Calculated properties

With DFT (LDA), we obtain for MnCo2Ge (Fm-3m) (-1.5% biaxial strain in the (001) plane) an average volume per atom of 10.8 Å^3/atom. With MACE-MPA-0 (machine-learned potential), we obtain for Sr2LuFeO6 (Fm-3m) (under biaxial strain of +2% in the (001) plane) (remark: not the ground state) an average volume per atom of 13.6 Å^3/atom. With DFT-r2SCAN, we obtain for Ni5GeSi (P4/mmm) an average volume per atom of 11.5 Å^3/atom. Calculations on Nb5CN4 (R-3m) with DFT-PBEsol yield an average volume per atom of 10.6 Å^3/atom. Calculations on Au3InBi (P3m1) (+1% biaxial strain in the (0001) plane) with WC yield an average volume per atom of 23.0 Å^3/atom. Calculations on NaLiAgF6 (P-31c) with DFT-PBEsol yield an average volume per atom of 13.1 Å^3/atom. With DFT-r2SCAN, we obtain for TiNiGeSi (Pmn21) an average volume per atom of 13.6 Å^3/atom. Calculations on BaHfP2 (R-3m) with DFT-PBEsol yield an average volume per atom of 23.5 Å^3/atom. Calculations on Ti2Pd2GaSb (Ama2) (at 10 GPa) with DFT-PBEsol yield an average volume per atom of 17.1 Å^3/atom. With SevenNet-l3i5 (machine-learned potential), we obtain for ZrCu8 (I4/mmm) an average volume per atom of 13.2 Å^3/atom. With r2SCAN+D3(BJ), we obtain for C2N2Te3 (Pnma) (under biaxial strain of +2.4% in the (100) plane) an average volume per atom of 26.3 Å^3/atom. Calculations on BeHg2SSe2 (Cmc21) with PET-MAD-S 1.6 (machine-learned potential) yield an average volume per atom of 23.4 Å^3/atom.